## amorphous SiO2 with 4.1 OH per nm², etch step (*O)2Si(OH)2 + HCl(g) → (*O)2SiCl(OH) + H2O(g) (HCl replacing OH), at a site where one Si atom starts bonded to O at 1.60, O at 1.63, O at 1.64, O at 1.64 Å, 1.45 nm² cell
rev-vdW-DF2//r2SCAN+rVV10 results
remark: r2SCAN+rVV10 missed its lab check on barriers; one patch of a glass that a learned potential made; one site of one small amorphous model; the surface is metastable, as it has a lower form
barrier height measured from the adsorbed state: 0.90 eV
energy of the transition state relative to the isolated reactants: 0.60 eV
barrier for the reverse step, starting from the adsorbed products: 0.26 eV

## H-terminated Si(111) (one H per surface Si atom), etch step (*Si)3Si• + NF3(g) → (*Si)3SiF + NF2(g) (the dangling bond taking F from NF3), 1.15 nm² cell
RPBE//r2SCAN+rVV10 results
remark: r2SCAN+rVV10 missed its lab check on barriers; semilocal DFT tends to lower or remove radicals' barriers
barrier height ΔE‡ above the adsorbed pre-reaction complex: 0.02 eV
E(TS) − E(separated reactants): 0.17 eV
ΔE‡_rev (adsorbed products → TS): 3.10 eV
overall activation energy (maximum energy rise from any state to any later state, desorption included): 0.17 eV